Calculated properties

r2SCAN meta-GGA run on BaPdP (barium palladium phosphide) in #198, neutral Ba vacancy defect, 24 atoms per supercell finished: mean outward shift of the defect site's first shell of neighbours = -0.024 Å, largest shift of a host atom = 0.221 Å
PBEsol+DMFT run on Ti8CN4 in #166, neutral N vacancy defect (site 1 of 2), 26 atoms per supercell finished: largest lasting moment of a d shell in the paramagnet = 0.142 μB, largest instantaneous moment of a d shell = 1.560 μB